Simulation summary

formula & space group & system & theory & result & expt. \\
\hline
Pb2Sn3HgTe6 & C2/m & -2.4% uniaxial strain along [010], other dimensions held & PBEsol & average DOS within approximately ±0.4 eV of the Fermi level 0.301 states/eV per atom; applied uniaxial stress (σ > 0 for tension) -2.131 GPa & - \\
Co (cobalt) & P4₁32 & -1.5% (110) biaxial strain & r²SCAN & average DOS within approximately ±0.4 eV of the Fermi level 0.896 states/eV per atom; spin polarization ratio near the Fermi energy -71.37 %; maximum local spin moment 1.952 μ_B; energy difference ΔE with respect to the unstrained lattice 5.448 meV per atom; average in-plane stress (tensile positive) -5.448 GPa & unstrained Co (P63/mmc): ordered moment 1.72 μB (for Co, 0 K, neutron diffraction) \\
C2 Cr3 N4 Ta3 & P3m1 & - & HSE06 & average DOS within approximately ±0.4 eV of the Fermi level 0.281 states/eV per atom; spin polarization ratio near the Fermi energy 25.21 %; maximum local spin moment 2.704 μ_B & - \\
Co1 Ir2 W1 & I4/mmm & 90° spiral spin structure & LDA & average DOS within approximately ±0.4 eV of the Fermi level 0.956 states/eV per atom; maximum local spin moment 0.921 μ_B; E − E(parallel-spin start) 7.287 meV per Co atom & - \\